DFT results

## orthorhombic W3Mo (Cmmm, #65)
DFT-PBEsol results
intrinsic resistivity at 300 K: 5.8 uOhm cm

## rhombohedral Hf2PdN (R3m, #160)
DFT-r2SCAN results
intrinsic resistivity at 300 K: 64.6 uOhm cm

## rhombohedral RhPt (R-3m, #166)
DFT-PBEsol results
intrinsic resistivity at 300 K: 6.8 uOhm cm

## L21 Ni2ZnGe
DFT-PBEsol results
intrinsic resistivity at 300 K: 17.2 uOhm cm

## orthorhombic HfNbPd4 (Pmmm, #47), on the lattice of TaNbPd4
DFT-PBEsol results
intrinsic resistivity at 300 K: 14.5 uOhm cm

## orthorhombic Ti2ZrC3 (Immm, #71)
DFT-r2SCAN results
intrinsic resistivity at 300 K: 18.6 uOhm cm

## Pt3In (Cmmm)
DFT-PBEsol results
intrinsic resistivity at 300 K: 11.8 uOhm cm

## MoGaB4 (Immm)
DFT-PBEsol results
intrinsic resistivity at 300 K: 25.6 uOhm cm

## tetragonal TaZnAl (P4/nmm, #129), on the lattice of TaAuAl
DFT-r2SCAN results
intrinsic resistivity at 300 K: 26.4 uOhm cm

## tetragonal Mo2Al (I4/mcm, #140)
DFT-r2SCAN results
intrinsic resistivity at 300 K: 60.6 uOhm cm

## orthorhombic TaCu (Pmmn, #59)
DFT-r2SCAN results
intrinsic resistivity at 300 K: 21.2 uOhm cm

## tetragonal MoPt (P4/nmm, #129)
DFT-r2SCAN results
intrinsic resistivity at 300 K: 12.8 uOhm cm

## tetragonal Mg3Sc4Al (P4/mmm, #123)
DFT-PBEsol results
intrinsic resistivity at 300 K: 49.7 uOhm cm

## hexagonal Sc3Zn4Si2 (P-62m, #189)
DFT-r2SCAN results
intrinsic resistivity at 300 K: 36.3 uOhm cm

## orthorhombic V3MoSi2 (Fmm2, #42)
DFT-r2SCAN results
intrinsic resistivity at 300 K: 71.1 uOhm cm

## tetragonal LaY2ZrO (P4/mmm, #123)
DFT-r2SCAN results
intrinsic resistivity at 300 K: 61.7 uOhm cm

## trigonal ZrMoC (P31m, #157)
DFT-PBEsol results
remark: doubtful
intrinsic resistivity at 300 K: 99.9 uOhm cm

## orthorhombic V4CN3 (Pmm2, #25)
DFT-r2SCAN results
intrinsic resistivity at 300 K: 34.9 uOhm cm

## tetragonal PdIn2 (P4/mmm, #123)
DFT-r2SCAN results
intrinsic resistivity at 300 K: 11.0 uOhm cm

## tetragonal LaRuIrB2 (I-4m2, #119)
DFT-PBEsol results
intrinsic resistivity at 300 K: 23.0 uOhm cm

## MgScPdNi (F-43m)
DFT-r2SCAN results
intrinsic resistivity at 300 K: 10.4 uOhm cm

## tetragonal La2ScCu (P4mm, #99), on the lattice of La2ScAg
DFT-PBEsol results
remark: doubtful
intrinsic resistivity at 300 K: 139.5 uOhm cm

## rhombohedral Hf2IrAl3 (R-3m, #166)
DFT-r2SCAN results
intrinsic resistivity at 300 K: 24.3 uOhm cm

## hexagonal TaVCN (P63mc, #186)
DFT-PBEsol results
intrinsic resistivity at 300 K: 35.4 uOhm cm